Compound  System  Theory  Remark  Spacing between cation layers 1 and 2 (counted from the polarization's positive face) [Å]  Spacing between cation layers 2 and 3 (counted from the polarization's positive face) [Å]  Spacing between cation layers 3 and 4 (counted from the polarization's positive face) [Å]  Spacing between cation layers 4 and 5 (counted from the polarization's positive face) [Å]  Spacing between cation layers 5 and 6 (counted from the polarization's positive face) [Å]  Spacing between cation layers 6 and 7 (counted from the polarization's positive face) [Å]
slab model of the orthorhombic Pca21 HfO2 (011) surface (free-standing, 8 cation layers)  polar axis c, with 2 × (F⁻ added on the positive face and O replaced by F on the negative face) per 37 Å² cell  r²SCAN+rVV10  not checked against measurements; it may have no barrier to the lower form; only metastable  1.502  1.842  1.687  1.711  1.707  1.805